Calculated properties

At the r²SCAN level, a (112) slab of magnesium aluminate (MgAl₂O₄) (I4₁/amd, no. 141) shows a surface formation energy of 1.85 J m-2. Experiment gives MgAl2O4 (spinel, Fd-3m) a mean surface energy of 1.8 J/m² (surface enthalpy, average over faces, derived indirectly, oxide melt solution calorimetry).
According to r²SCAN, the (30-31) surface of Rh3Ir (P63/mmc) has a surface formation energy of 2.42 J m-2.
According to r²SCAN, the (0001) surface of Co5Ge (P-3m1) has a surface formation energy of 1.92 J m-2.
At the r²SCAN level, the (100) surface of Na12Nb4O15(O2) (P1) (remark: may be polar) shows a surface formation energy of 1.10 J m-2.
At the r²SCAN level, the (105) surface of Fe5Pt4Au (P4/mmm) shows a surface formation energy of 1.76 J m-2.
At the r²SCAN level, a (201̄) slab of CoGaAl₂O₆ (P2/c, no. 13) (non-spin-polarized) shows a surface formation energy of 1.74 J m-2.
According to r²SCAN, the (001) surface of Pb15RhS32 (I4) has a surface formation energy of 0.30 J m-2.
According to r²SCAN+rVV10, a (111̄) slab of Sc₅Te₈ (C2/m, no. 12) has a surface formation energy of 0.48 J m-2.
According to r²SCAN+rVV10, the (210) surface of rock-salt CrN (Fm-3m) has a surface formation energy of 2.81 J m-2.
At the r²SCAN+rVV10 level, a (211̄) slab of Zn₄In₃GaAs₄Te₄ (Cm, no. 8) shows a surface formation energy of 0.59 J m-2.
At the r²SCAN level, a (211) slab of MoReSi₄ (P4/mmm, no. 123) shows a surface formation energy of 1.52 J m-2.
According to r²SCAN, a (001) slab of La₃BC₂N (Cmcm, no. 63) has a surface formation energy of 1.06 J m-2.
At the r²SCAN+rVV10 level, a (131) slab of LaGaSb₂ (C222₁, no. 20) shows a surface formation energy of 0.78 J m-2.
At the r²SCAN level, a (112̄0) slab of Nb₃IrAl₂ (P6/mmm, no. 191) shows a surface formation energy of 2.36 J m-2.
According to r²SCAN+rVV10, a (106) slab of Cd₆ZnSb₂Te₄ (C2, no. 5) has a surface formation energy of 0.43 J m-2.
According to r²SCAN, a (110) slab of La₂PtC (Cmcm, no. 63) has a surface formation energy of 0.81 J m-2.
According to r²SCAN+rVV10, a (201) slab of Bi₄SbS₇ (Cm, no. 8) (remark: perhaps lowered by a distortion) has a surface formation energy of 0.27 J m-2.
At the r²SCAN level, a (101̄3) slab of PaPt₃ (P6₃/mmc, no. 194) shows a surface formation energy of 1.68 J m-2.
At the r²SCAN level, a (102) slab of BaSrScGaSnO₃ (P4/nmm, no. 129) shows a surface formation energy of 0.64 J m-2.
At the r²SCAN level, a (011) slab of Zr₄W₃Re₅ (Pm, no. 6) shows a surface formation energy of 3.13 J m-2.
According to r²SCAN+rVV10, the (001) surface of TaIr2AlSb2 (I-42d) has a surface formation energy of 1.95 J m-2.
According to r²SCAN, a (112) slab of Ti₂CoAl₃ (P4̄m2, no. 115) has a surface formation energy of 1.90 J m-2.
According to r²SCAN, a (055̄4) slab of Ca₄NiO₆ (R3̄c, no. 167) (non-spin-polarized) has a surface formation energy of 1.43 J m-2.
At the r²SCAN level, a (101̄3) slab of ZrIrAs (P6₃mc, no. 186) shows a surface formation energy of 1.81 J m-2.
At the r²SCAN level, a (101̄0) slab of NaPd₅ (P6/mmm, no. 191) shows a surface formation energy of 1.17 J m-2.
At the r²SCAN level, a (001) slab of BaAg₂GeSeS₃ (Cm, no. 8) (remark: may be polar) shows a surface formation energy of 0.66 J m-2.
At the r²SCAN+rVV10 level, the (11-20) surface of Cd3ZnTe4 (P3m1) shows a surface formation energy of 0.32 J m-2.
According to r²SCAN, a (331) slab of Pb₂Mn₂O₇ (Fd3̄m, no. 227) has a surface formation energy of 0.67 J m-2.
At the r²SCAN level, the (01-11) surface of ReAu11Bi6Sb12Te6 (P-3) shows a surface formation energy of 0.41 J m-2.
According to r²SCAN, the (101) surface of HfIrGa5 (P4/mmm) has a surface formation energy of 1.07 J m-2.
According to r²SCAN, a (116) slab of Ta₃NbRe₄ (I4/mmm, no. 139) has a surface formation energy of 3.65 J m-2.
At the r²SCAN level, a (101) slab of TiVB₃ (Cmcm, no. 63) shows a surface formation energy of 3.38 J m-2.